DFT results

## CuC4N2H4Cl2 (space group C2/m), two-dimensional structure, 3 monolayers
r2SCAN+D3(BJ) results
cleavage energy E_cl: 0.34 J m⁻²

## Ba2SrFeO6 (space group I4/m), (100)-oriented surface, thickness t = 8.8 Å
PBEsol+DMFT results
calculated energy gap: 0.00 eV